Calculated properties

Crystal	Space group	System	lab value	Functional	Remark	Average electron effective mass [m_e]
Al2AsSb	P3m1	-	-	PBEsol	doubtful: the gap is so narrow that the bands may be inverted	0.08
CsLuC2O6	C2/c	+2% uniaxial strain along [100], other dimensions held	-	PBEsol	-	1.05
InGaZnO4	R3m	-0.8% biaxial strain in the (0001) plane	unstrained InGaZnO4 (amorphous): electron mass = 0.34 m_e	r²SCAN+rVV10	-	0.23
sodium metagermanate (Na2GeO3)	Cmc21, orthorhombic	(001) in-plane biaxial strain of +1.5%	-	r²SCAN	-	0.43
O6 Pb1 Sr1 Zr2	Cm, monoclinic	-	-	PBEsol	-	0.65
Sn6MgZnO8	-	sheet	-	PBEsol	-	0.54
cubic MgPb2TeO6	-	+1.5% equibiaxial strain in (001), other strain components zero	-	PBEsol	-	0.46
ordered Mo0.5W0.5O3	Amm2, orthorhombic	(001) in-plane biaxial strain of -1.6%	-	PBE	doubtful: the result may have an error that comes from the set-up or the analysis	0.52